Calculated properties

At the r2SCAN meta-GGA level, Sr2Au3ZnGe4 (P-4m2, no. 115) shows a resistivity–mean free path product along the worst axis of 34.5 ×10⁻¹⁶ Ω m².
According to r2SCAN meta-GGA, Y3Au2Ga7 (Cmmm, no. 65) has a resistivity–mean free path product along the worst axis of 37.1 ×10⁻¹⁶ Ω m².
At the r2SCAN+rVV10 level, KNiPaTe3 (P21/m, no. 11) shows a resistivity–mean free path product along the worst axis of 494 ×10⁻¹⁶ Ω m² and a current spin polarization of -51 %.
At the r2SCAN meta-GGA level, WMo2MnB4 (Amm2, no. 38) shows a resistivity–mean free path product along the worst axis of 12.8 ×10⁻¹⁶ Ω m² and a current spin polarization of -19 %.
At the r2SCAN+rVV10 level, Ag5AuTe6 (C2/m, no. 12) shows a resistivity–mean free path product along the worst axis of 20.5 ×10⁻¹⁶ Ω m².
At the r2SCAN meta-GGA level, Pt2AuB (R-3m, no. 166) shows a resistivity–mean free path product along the worst axis of 33.1 ×10⁻¹⁶ Ω m².
According to r2SCAN meta-GGA, Sr2Rh5InB2 (P4/mbm, no. 127) has a resistivity–mean free path product along the worst axis of 20.6 ×10⁻¹⁶ Ω m².
At the r2SCAN meta-GGA level, Zr2TiNi3PdAs4 (Pm, no. 6) shows a resistivity–mean free path product along the worst axis of 246 ×10⁻¹⁶ Ω m².